formula	symmetry	theory	result
SrPb(OH)2Br2	Cm	DFT (r2SCAN)	nearest-neighbour bond length d(O–H) 0.97 Å; nearest-neighbour bond length d(Pb–O) 2.33 Å; nearest-neighbour bond length d(Sr–O) 2.49 Å; nearest-neighbour bond length d(H–Br) 2.84 Å
AuBe5-type Ni$_{5}$U	-	DFT (r2SCAN)	shortest Ni–Ni distance 2.35 Å; nearest-neighbour bond length d(U–Ni) 2.78 Å
tetragonal Re$_{3}$TiV$_{2}$	P4/mmm, #123	DFT (r2SCAN)	nearest-neighbour bond length d(V–Re) 2.61 Å; nearest-neighbour bond length d(Ti–Re) 2.68 Å
trigonal As$_{2}$La$_{3}$Te	P$\bar{3}$m1, #164	r2SCAN+rVV10	nearest-neighbour bond length d(La–As) 3.02 Å; nearest-neighbour bond length d(La–Te) 3.29 Å
orthorhombic NbNiPd	Pmmn, #59	DFT (r2SCAN)	nearest-neighbour bond length d(Nb–Ni) 2.48 Å; nearest-neighbour bond length d(Nb–Pd) 2.74 Å
Mg4Ga3	P63/m	DFT (r2SCAN)	nearest-neighbour bond length d(Mg–Ga) 2.84 Å
monoclinic BrCd$_{3}$I$_{2}$P	Pm, #6	r2SCAN+rVV10	nearest-neighbour bond length d(Cd–P) 2.46 Å; nearest-neighbour bond length d(Cd–Br) 2.79 Å; nearest-neighbour bond length d(Cd–I) 2.80 Å
orthorhombic VO(SO$_{4}$)·H$_{2}$O	P2$_{1}$2$_{1}$2$_{1}$, #19	r2SCAN+U	nearest-neighbour bond length d(H–O) 0.98 Å; nearest-neighbour bond length d(S–O) 1.46 Å; nearest-neighbour bond length d(V–O) 1.64 Å
CeNbN3	P21/m	DFT (r2SCAN)	nearest-neighbour bond length d(Nb–N) 1.88 Å; nearest-neighbour bond length d(Ce–N) 2.25 Å
Fe2Ni21B6	Fm-3m	DFT (r2SCAN)	nearest-neighbour bond length d(Ni–B) 2.05 Å; shortest Ni–Ni distance 2.36 Å; nearest-neighbour bond length d(Fe–Ni) 2.37 Å
orthorhombic GaNi$_{2}$V$_{2}$	Cmmm, #65	DFT (r2SCAN)	shortest Ni–Ni distance 2.37 Å; nearest-neighbour bond length d(Ni–Ga) 2.39 Å; shortest V–V distance 2.54 Å
tetragonal Rh$_{4}$TiZn$_{3}$	P4/mmm, #123	DFT (r2SCAN)	nearest-neighbour bond length d(Rh–Zn) 2.60 Å; nearest-neighbour bond length d(Ti–Rh) 2.61 Å
Mg2Pt5In	Pbam	DFT (r2SCAN)	nearest-neighbour bond length d(Mg–Pt) 2.70 Å; nearest-neighbour bond length d(Pt–In) 2.74 Å
La3Ni3Cu	Cmcm	DFT (r2SCAN)	nearest-neighbour bond length d(Ni–Cu) 2.51 Å; shortest Ni–Ni distance 2.54 Å; nearest-neighbour bond length d(La–Ni) 2.83 Å
monoclinic Br$_{8}$Cd$_{2}$CsSc	C2/m, #12	r2SCAN+rVV10	nearest-neighbour bond length d(Cd–Br) 2.52 Å; nearest-neighbour bond length d(Sc–Br) 2.64 Å; nearest-neighbour bond length d(Cs–Br) 3.64 Å
monoclinic Ca$_{6}$Cu$_{2}$Si$_{7}$	C2/m, #12	DFT (r2SCAN)	shortest Si–Si distance 2.39 Å; nearest-neighbour bond length d(Cu–Si) 2.42 Å; nearest-neighbour bond length d(Ca–Cu) 3.02 Å; nearest-neighbour bond length d(Ca–Si) 3.02 Å